Calculated properties

Formula, Case, Theory, Remark, Result
parallel bilayer GaSe sliding from the AbbA BccB to the AbbA CaaC configuration, "8 GPa out-of-plane compression, bottom-to-top site notation, anions capitalized", optB86b-vdW, not checked against measurements; sensitive to the choice of valence shells, sliding barrier 84.74 meV per unit cell; sliding barrier per area 6.873 meV/Å²; peak interlayer shear stress 1577 MPa
"two WSSe layers sliding from AbA BcB to AbA CaC stacking, the top one S-W-Se and the bottom one Se-W-S from below", "2 GPa out-of-plane compression, bottom-to-top site notation, anions capitalized", rev-vdW-DF2, not checked against measurements; sensitive to the choice of valence shells, sliding barrier 29.02 meV per unit cell; sliding barrier per area 3.205 meV/Å²; peak interlayer shear stress 864 MPa
antiparallel bilayer of GaSe-type AlS on PtS2 sliding from AbC AccA to AbC BaaB stacking, "sites labeled bottom to top, uppercase for anions and lowercase for cations, strained to the same lattice parameter", r2SCAN+rVV10, not checked against measurements, sliding barrier (out of AbC AccA stacking) 15.95 meV per unit cell; sliding barrier per area (out of AbC AccA stacking) 1.468 meV/Å²; sliding barrier (out of AbC BaaB stacking) 14.57 meV per unit cell; peak interlayer shear stress (out of AbC AccA stacking) 359 MPa
antiparallel BL SnS2 in the AbC AcB → AbC BaC sliding transition, "1 GPa out-of-plane compression, bottom-to-top site notation, anions capitalized", rev-vdW-DF2, not checked against measurements; this method probably binds layers somewhat too strongly, sliding barrier 29.56 meV per unit cell; sliding barrier per area 2.526 meV/Å²
a bilayer of α-In2Se3-type Al2Te3 (fourfold side down) on α-In2Se3-type Al2Te3 (fourfold side up) sliding from AcBbA BcCaB to AcBbA CaAbC stacking, "sites lettered from the bottom, anions in capitals", r2SCAN+rVV10, not checked against measurements; a change to the β form may be easier than sliding, sliding barrier 17.07 meV per unit cell; sliding barrier per area 1.181 meV/Å²